## pristine Cu(110) after an uptake of 5.6 N atoms nm⁻², recoil ejection of N from the surface, T = 0 K, cell area A = 0.72 nm², E_recoil = 5.747 eV, outward and ⊥ surface, outermost N bound to 4 substrate Cu atoms, single trajectory
r²SCAN molecular dynamics results
outward z-displacement of N at time 6.21 fs: 0.54 Å
outward z-displacement of N at time 13.36 fs: 1.07 Å
outward z-displacement of N at time 21 fs: 1.50 Å
outward z-displacement of N at time 34.05 fs: 2.03 Å
outward z-displacement of N at time 50.71 fs: 2.51 Å
outward z-displacement of N at time 73.17 fs: 3.00 Å